First-principles data

formula & symmetry & system & functional & remark & result & experiment \\
\hline
Pd3Bi2S2 & R-3m & neutral Bi-on-S antisite defect, 28-atom cell & PBEsol & - & mean radial displacement of the defect's first coordination shell (positive outward) 0.109 Å; maximum change in position of a host atom 0.519 Å & - \\
IrCo6 & R-3 & - & WC & - & electronic DOS in a window of about ±0.4 eV centered on the Fermi energy 1.434 states/eV per atom; spin polarisation near the Fermi level -25.10 %; largest atomic spin magnetic moment 1.520 μB & - \\
MgZnSe2 & P3m1 & - & PBE & - & average electron effective mass 0.14 m0 & - \\
Ge5SiN8 & I-4 & neutral missing Ge atom (site 1 of 2), 28-atom cell & PBE & - & net μ_spin per cell 4.001 μB; largest atomic spin magnetic moment 0.487 μB & - \\
Ga3AlAs4 & Cm & (010) slab, 5.9 Å film & PBE0@PBE & - & theoretical direct gap E_g,dir 2.171 eV & Ga0.75Al0.25As (alloy, F-43m): band gap 1.81 eV (film, 300 K, direct, reflectivity) \\
rock-salt lanthanum monoselenide & - & neutral La self-interstitial, 32-atom cell & PBE & - & maximum change in position of a host atom 0.369 Å & - \\
Ga4TeSeS2 & P3m1 & substitutional Si impurity at the Ga site (site 4 of 4), 1 in 16 & PBE+D3(BJ) & doubtful & net μ_spin per cell 0.104 μB; largest atomic spin magnetic moment 0.008 μB & - \\
InGaTe2 & I222 & - & PBE & - & crystal density 5.850 g/cc; mean nearest-neighbor separation 2.911 Å; lattice constant a 7.006 Å; b 8.395 Å; cell length c 8.490 Å; average distance between In and its 4 nearest neighbours 3.183 Å & - \\
Sr3CdF8 & Pm-3m & - & PET-MAD-S 1.6 (machine-learned potential) & - & B_0 81 GPa & - \\
GaAlO3 & Cc & (010) slab, 8.4 Å film & PBE & - & ionization potential (IP) 7.01 eV & - \\
GdScSi2 & Amm2 & neutral Si vacancy (site 1 of 2), 28-atom cell & r²SCAN & - & electronic DOS in a window of about ±0.4 eV centered on the Fermi energy 0.541 states/eV per atom; spin polarisation near the Fermi level -3.01 %; net μ_spin per cell 54.2 μB; largest atomic spin magnetic moment 7.194 μB & - \\
GaAl4P5 & Imm2 & (100) slab, 3.9 Å film & PBEsol & - & mean nearest-neighbor separation 2.290 Å; z_max − z_min of the slab's atomic positions 2.321 Å; minimum interatomic distance 2.279 Å & - \\